DFT results

compound & space group & system & functional & remark & result \\
\hline
GaAs (gallium arsenide) & F-43m & Mn_Ga at the (111) CTB, rotational twin, q = -1, referenced to the corresponding bulk site on the polar fault's low-energy side & HSE06 on r2SCAN geometries (VASP) & not checked against measurements; uncertain by about 0.005 eV from the potential step across the fault & site energy at 1.2 Å from the fault center toward the anion face (hexagonal stacking) -0.022 eV; site energy ΔE in a cubic stacking environment, 2.0 Å from the centre of the planar defect towards the cation-terminated face -0.005 eV \\
W & Im-3m & solute element Al at the (110)-oriented free surface, non-reconstructed (5 4 -1) slab, steps ∥ [1-11], 11.6 Å terraces, 8.2 Å of step per Al atom, E = 0 for Al occupying a first-layer W lattice site at the terrace center & r2SCAN+rVV10 on rescaled PBEsol geometries & not checked against measurements & site energy of the solute embedded in the step edge in place of one tungsten atom -0.23 eV; site energy for substitution of a top-layer W atom at the foot of the step 0.92 eV; site energy E$_{site}$ as an adatom attached to the step edge (bulk reference for the extra host W atom) -0.11 eV; E$_{site}$ (solute adatom on the terrace, μ_W = E$_{bulk}$ per atom) 0.78 eV \\
GaSb (gallium antimonide) & F-43m & interstitial sodium at a (110) antiphase domain boundary, net charge +1, measured from its minimum-energy position in the bulk & r2SCAN (VASP) & not checked against measurements & site energy ΔE with a coordination shell of 1 Ga and 3 Sb, 1.1 Å from the central plane of the planar defect 0.154 eV; site energy ΔE with a coordination shell of 3 Ga and 1 Sb, 1.1 Å from the central plane of the planar defect 0.053 eV; site energy ΔE with a coordination shell of 4 Ga and 6 Sb, 3.2 Å from the central plane of the planar defect -0.048 eV; site energy at 3.3 Å from the fault center with 4 Sb neighbors 0.428 eV; site energy at 5.4 Å from the fault center with 4 Sb neighbors 0.284 eV; site energy at 5.4 Å from the fault center with 4 Ga neighbors 0.013 eV \\
Mo & Im-3m & solute element Au at the (110)-oriented free surface, non-reconstructed (5 4 -1) slab, steps ∥ [1-11], 11.5 Å terraces, 8.1 Å of step per Au atom, E = 0 for Au occupying a first-layer Mo lattice site at the terrace center & DFT (PBEsol) & not checked against measurements & site energy of the solute embedded in the step edge in place of one molybdenum atom -0.28 eV; site energy for substitution of a top-layer Mo atom at the foot of the step 0.69 eV; site energy E$_{site}$ as an adatom attached to the step edge (bulk reference for the extra host Mo atom) -0.22 eV; E$_{site}$ (solute adatom on the terrace, μ_Mo = E$_{bulk}$ per atom) 0.24 eV \\
Cu & Fm-3m & solute element Zn at the (111)-oriented free surface, close-packed B step (triangular riser) of the non-reconstructed (332) vicinal face, 11.7 Å terrace width, Zn line density 1 per 7.6 Å of step, reference state: Zn dopant in a topmost-layer Cu site midway across the terrace & r2SCAN+rVV10 on rescaled PBEsol geometries & not checked against measurements; sensitive to the k-mesh & site energy of the solute embedded in the step edge in place of one copper atom -0.08 eV; site energy for substitution of a top-layer Cu atom at the foot of the step 0.18 eV; site energy E$_{site}$ as an adatom attached to the step edge (bulk reference for the extra host Cu atom) 0.20 eV; E$_{site}$ (solute adatom on the terrace, μ_Cu = E$_{bulk}$ per atom) 0.72 eV \\
CdSe (cadmium selenide) & P6$_3$mc & Sc replacing Cd at the I$_2$ fault, (0001) plane,, charge state +1, relative to its bulk site on the lower-energy side of the polar fault & PBEsol on rescaled r2SCAN geometries (VASP) & not checked against measurements; uncertain by about 0.01 eV from the potential step across the fault & site energy ΔE in a cubic stacking environment, 0.4 Å from the centre of the planar defect towards the cation-terminated face 0.060 eV; E$_{site}$ (cubic stacking, 3.1 Å from the fault midplane toward the anion face) 0.026 eV \\